Simulation summary

Within PBEsol+DMFT at 600 K with no U on the anions, paramagnetic, 2H-BaMnO3 (P63/mmc) (double counting: following, bands: pbesol, kelvin: 600) is found to have a paramagnet's gap by DMFT of 0.9 eV, a paramagnet's largest lasting local moment along one axis by DMFT of 2.74 μB and a largest instantaneous local moment along one axis by DMFT of 3.01 μB.
MgAu3Al5 (Imm2) (temperature: 1250, phases: both) was studied in DFT (r2SCAN) (remark: with its light atoms made heavier), where its mean diffusion coefficient of the melt's atoms at 1250 K, by ab initio dynamics equals 3.3 10⁻⁵ cm²/s.
Lu2Co15Ru2 (P63/mmc) was studied in DFT (r2SCAN), where its density equals 9.88 g/cm³, its energy above competing phases equals 32 meV/atom, its cohesive energy equals 4.92 eV/atom and its states at Fermi level equals 0.59 per eV per atom.
Within r²SCAN+rVV10, orthorhombic Cd<sub>2</sub>TeSe (Pna2<sub>1</sub>) is found to have a volume of 31.4 Å³ per atom.